With r2SCAN+rVV10, we obtain for the ligand transfer F* + AlH(CH3)2 → H* + AlF(CH3)2, which hands H to a top Hf atom (originally bonded to 6 F) on (100) surface of HfF₄ (simulation cell with a 1.52 nm² cross-section parallel to the surface) a bond length of the newly formed H–Hf bond in the product state of 1.82 Å.
With optB88-vdW//rev-vdW-DF2, we obtain for the reaction Ir(cod)(Cp)* → Ir(Cp)* + cod* on Ir(211) precovered with 7.7 CO per nm² (1.82 nm² cell, cod: 1,5-cyclooctadiene) (remark: the same calculation in rev-vdW-DF2 missed its lab check on clean surfaces' barriers; the barrier may be too high, as the path starts above the reactants' lowest state; no saddle was found on the path) a peak energy of the proposed reaction pathway with respect to the adsorbed reactant of 5.85 eV and an E_max(proposed path) − E(gas-phase reactant) of 4.03 eV.
With DFT-r2SCAN, we obtain for a Zn atom (bonded to 5 O; 3.09 Å from the defect) at an O vacancy (charge 0; the missing O was bonded to 2 Ga; nearest metals Ga at 1.7 Å, Ga at 1.7 Å, Zn at 2.7 Å, Ga at 2.9 Å and Zn at 3.1 Å) in amorphous multicomponent oxide with In, Ga and Zn cations in a mole ratio of 1:4:1 (remark: not checked against measurements; a learned potential made the glass; with the core hole its sign may differ) an initial-state Zn 1s core-level shift (CLS) from the mean Zn binding energy in the defect-free film of -0.36 eV and an initial-state contribution to the Zn 1s binding energy shift, referenced to the same atom with no defect present of 0.19 eV.
Calculations on an ordered substitutional alloy with Be occupying 1/8 of the In sites in InP (F4̄3m) (F4̄3m In₇BeP₈ cell, zero net charge, (111)[112̄] shear deformation with all other strains free to relax) with DFT-r2SCAN yield a d(Be–P) of the most stretched bond at shear strain γ = 0% of 2.281 Å, a d(Be–P) of the most stretched bond at shear strain γ = 1.4% of 2.282 Å, a d(Be–P) of the most stretched bond at shear strain γ = 3.5% of 2.283 Å, a d(Be–P) of the most stretched bond at shear strain γ = 7% of 2.287 Å, a d(Be–P) of the most stretched bond at shear strain γ = 10.5% of 2.292 Å and a d(Be–P) of the most stretched bond at shear strain γ = 14% of 2.300 Å.
With HISS, we obtain for an In vacancy near the heterointerface of In₀.₅Ga₀.₅As grown pseudomorphically on InP(001) (2.2 Å into the In0.5Ga0.5As from interface 1, at a site bonded to 4 As, Fermi level at the VBM of In0.5Ga0.5As, against tetragonal In) (remark: one site in one model; a broken-symmetry spin state; a hybrid's energy for a metal is a doubtful reference; not checked against measurements) an E_form(q = -1) of 4.61 eV.
Calculations on the band of the C-H stretch of CH3 bonded to three Ru (the lower in wavenumber of 2 such; one mode per cell) at the reacting site after the step AlMe3 → AlMe2* + Me* on O/Ru(0001) at θ = 1/4 ML, hcp hollow sites, (2×2) (cell covering 1.0 square nanometres) with rev-vdW-DF2 (remark: such values missed their lab check in r2SCAN+rVV10; the product may have lower forms) yield a vibrational frequency in the harmonic approximation of 2485 1/cm.
Calculations on an O atom (bonded to 1 H at 1.02 Å and 1 N at 1.36 Å with an angle of 106°; bonded to the added H and N; 3.6 Å into the amorphous InGaZnO4 from the interface) at N on O's site with added H (charge +5; spin moment 1 μB; 3.7 Å into the amorphous InGaZnO4 from the interface) in a stack of a-Al₂O₃ on a-InGaZnO₄ with HSE06 ΔSCF (remark: atoms' shifts narrowly missed their lab check; one small model of the interface; the mean of any spin-split line; includes a wider rearrangement of the stack; an unsure alignment; atoms move off their sites) yield an O 1s CLS vs. mean BE inside defect-free a-InGaZnO₄ of 3.40 eV.
With r2SCAN + T-matrix and Boltzmann transport, we obtain for Br on O's site in wurtzite ZnO (P63mc) (charge +1, no free-carrier scattering, 1e20 defects/cm³, averaged over directions) (remark: this method missed its lab check on dopants that give free carriers) a lattice thermal conductivity at room temperature with defect scattering from the mass difference only of 41.4 W m⁻¹ K⁻¹.
Calculations on the transition state in the aqueous oxidation of the Ge-H bond of GeH2(SiH3)-H (a cluster model of SiGe) by H2O2 with NH3 (3 further explicit waters, etchant at 1 mol/L, its parts already together, one-step oxidation; at this point: Ge-O forms, H-O forms, Ge-H breaks, O-O breaks and H transfer) with ωB97M-V/SMD//B3LYP-D4 (remark: probably too high, as this functional overestimates saddles with a long O-O bond) yield a WBI of the Ge–H bond to the leaving group of 0.61, a partial charge on the central Ge from IAO population analysis of 0.25 e, an IAO charge on the leaving H of 0.07 e and a Wiberg bond index of the forming Ge–O bond of 0.17.
With optB86b-vdW on r2SCAN geometries, we obtain for Bi_Ti in TiC (Fm3̄m) (remark: not checked against measurements) a defect formation energy of dissolved Bi, chemical potentials fixed by bulk Bi and bulk Ti of 9.60 eV.
Calculations on the removal of one surface atom as GaF3(g) on GaN(101̄0) passivated by one OH on each outermost Ga and one H on each outermost N, after replacing 6.1 OH per nm² by F (simulation cell with a 0.99 nm² cross-section parallel to the surface) with rev-vdW-DF2//r2SCAN+rVV10 (remark: not checked against measurements; an upper bound) yield an energy required for removal at the least strongly held site found, any ligands being taken from the surface of 6.57 eV.
With DFT-HSE06, we obtain for an O vacancy near the interface of HfO2/SiO2 on Si(001) (model 2) (1.0 Å deep in a-SiO₂ beyond interface no. 3 (second interface of SiO₂ with HfO₂), site bound to 2 Si) (remark: one site in one model; one charge is only metastable; not converged with the cell's size; this method missed its lab check; includes rebonding) a mass-weighted atomic displacement on charge capture or emission, ΔQ (+2/0) of 33.8 amu^½ Å.